adsorbate-free W(100), one impact of a neutral 15 eV He atom, normal incidence, impact parameters 1.81 and 1.89 Å to two top-layer W atoms, slab at 0 K, depth measured from the topmost host atom, positive inward by r²SCAN molecular dynamics (remark: one trajectory, not a mean) → instantaneous projectile kinetic energy (t = 0.5 fs) 14.94 eV, instantaneous projectile kinetic energy (t = 2.9 fs) 14.81 eV, instantaneous projectile kinetic energy (t = 5.4 fs) 14.49 eV, instantaneous projectile kinetic energy (t = 7.8 fs) 13.80 eV, instantaneous projectile kinetic energy (t = 10.4 fs) 12.26 eV, instantaneous projectile kinetic energy (t = 13.2 fs) 10.14 eV
Si(100)-(2×1), with one Br on each dimer atom, one impact of a neutral 15 eV Ar atom, incident along the normal, aimed at a point 0.1 Å from the highest atom, which is Br, on a line that passes 0.10 Å from Br 2.1 Å above the top and 0.70 Å from Si at the top, slab at 0 K, depths below the host's highest atom, negative above it by r²SCAN molecular dynamics (remark: one trajectory, not a mean) → instantaneous projectile kinetic energy (t = 66 fs) 2.95 eV